crystal  space group  functional  result
BaAg2Pa2O7  Immm, #71  r²SCAN+SOC  SOC-induced valence-band spin splitting 0.00 meV; valence-band linear Rashba/Dresselhaus spin-splitting coefficient 0.00 eV Å; conduction-band spin splitting Δ_c 0.00 meV; linear spin-splitting coefficient of the conduction band 0.00 eV Å
Y(SeO3)F  P2_1/m, #11  r2SCAN  2p orbital population per F atom (occupied states) 5.6; F 2p-band center vs. VBM (occupied states) -3.50 eV
Th2U2N7  Fd-3m, #227  r2SCAN  volume-normalized absorption cross section of a small nanosphere in water (400–700 nm) 6.7 μm²/μm³; volume-normalized absorption cross section of a small nanosphere in water (700–1350 nm) 5.5 μm²/μm³
Cd3O2Cl2  P2_1/c, #14  r²SCAN shifted to the HSE06 gap  RI at 589 nm (vibration direction 14° from a) 2.02; refractive index along the b axis at 589 nm 2.04; refractive index (589 nm, 39° from c) 2.06
TlMgNpCl6  P-31c, #163  r²SCAN+rVV10  distance between the nearest magnesium and chlorine atoms 2.51 Å; distance between the nearest neptunium and chlorine atoms 2.75 Å; distance between the nearest thallium and chlorine atoms 3.15 Å
Hf2InP  R-3m, #166  r2SCAN  volume 20.6 Å3/atom
Bi5Cu2O12  C2/m, #12  r2SCAN  net spin moment 0.26 μ_B/atom
Sc2ZrZnC  P4/mmm, #123  r2SCAN  absolute value of the nuclear quadrupole coupling constant of zirconium 103 MHz; highest nuclear quadrupole resonance frequency of zirconium 30.9 MHz; electric field gradient V_zz at Zn 0.19 ×10²¹ V/m²; η_Q(Zn) 0.00; absolute value of the nuclear quadrupole coupling constant of zinc 0.548 MHz; highest nuclear quadrupole resonance frequency of zinc 0.164 MHz
MgTaRu2  Fm-3m, #225  r2SCAN  average Bader charge of Mg 1.59 e; average Bader charge of Ta 1.19 e; average Bader charge of Ru -1.39 e
Nb6VGa  Pm-3, #200  r2SCAN  free-carrier plasma frequency 3.40 eV; RMS Fermi velocity 3.02 ×10⁵ m/s; figure of merit ρ_0λ 13.9 ×10⁻¹⁶ Ω m²; transport spin polarization -22 %
BaAu2Ga5  C2/m, #12  r2SCAN  imaginary dielectric function ε_2 (interband only) at 3 eV 13; imaginary dielectric function ε_2 (interband only) at 5 eV 4.5
TiVAu  P4/nmm  r2SCAN  C11 165 GPa; C12 96.3 GPa; C13 118 GPa; C33 221 GPa; C44 54.1 GPa; C66 97.1 GPa